Task: estimate the rev-vdW-DF2 result for HCOOH adsorbed on bare TiN(100) (coverage 0.86 per nm², intact) (remark: the program warned about an electronic state; at best metastable, as a reacted form is lower in r2SCAN+rVV10).
Answer: closest bonding distance of adsorbate O to surface Ti 2.20 angstrom